amorphous InGaZnO4 of low density (4.75 g/cm³), In atom (bonded to 5 O; 2.58 Å from the defect) at interstitial H (charge +1; as a hydroxyl; nearest metals In at 2.6 Å, In at 2.6 Å, Zn at 2.8 Å, In at 2.8 Å and Zn at 3.0 Å) / LAK on r²SCAN geometries (remark: such values missed their lab check, which had only other elements; a learned potential made the glass) / ¹¹⁵In NQCC (C_Q): -175 MHz